DFT results

According to r²SCAN, KBe4As3 in P4/mmm has a formation enthalpy of -0.36 eV per atom.

At the BEEF-vdW level, WV2Ru5 in Fmm2 shows an electronic density of states near the Fermi level (within about 0.2 eV) of 1.046 states/eV per atom.

At the HSE level, CaGeSe2 in Pm shows a calculated bandgap of 1.07 eV.

At the HSE06+D3(BJ) level, TaWMo2S8 in P3m1 shows a formation enthalpy of -1.10 eV per atom.

At the GGA-PBEsol level, ZnSiAs2 in R3m (remark: doubtful) shows a direction-averaged Drude plasma frequency of 1.930 eV and an unscreened plasma energy in the basal plane of 2.152 eV.

According to r²SCAN, AgZrZn2 in Amm2 has a volume of 17.0 A^3/atom.

According to GGA-PBEsol, Ta6V2CrCo3 in Immm has a formation enthalpy of -0.08 eV per atom.

At the GGA-PBEsol level, RbNaZn2As2 in P-3m1 shows a reciprocal of the direction-averaged inverse hole effective mass of 0.079 mₑ, a Voigt–Reuss–Hill shear modulus of 24.78 GPa, an E_VRH of 60.48 GPa, an elastic constant C11 of 114.5 GPa and an elastic constant C12 of 35.05 GPa.

At the GGA-PBEsol level, NbGaF6 in P312 ((0001) in-plane biaxial strain of -0.8%) (remark: doubtful) shows a cell length a of 5.572 angstrom and a c lattice constant of 5.494 angstrom.

At the MACE-MPA-0 (machine-learned potential) level, CrGeS2 in R-3m (in the CrSnS2 lattice) (remark: without LO-TO splitting) shows a highest-frequency Γ mode without LO–TO splitting of 303 cm^-1.

At the rMS-RPBEl level, Ca3Pd2Au in P4/mmm shows an electronic density of states near the Fermi level (within about 0.2 eV) of 0.401 states/eV per atom.

According to GGA-PBEsol, Y2C3N6 in C2/m ((001) in-plane biaxial strain of -1.5%) has a calculated bandgap of 2.30 eV.